Compound  Theory  Shortest distance to an Al atom at the transition state of the lowest-barrier hop [Å]  Saddle-point height over the outermost atom of the clean surface, lowest-energy hopping path [Å]  Magnitude of the adatom's Hirshfeld magnetic moment (spin only) at the easiest hop's transition state [μ_B]
single iridium adatom on aluminum (111) subjected to 3% in-plane biaxial compression  r2SCAN+rVV10  2.26  1.51  0.00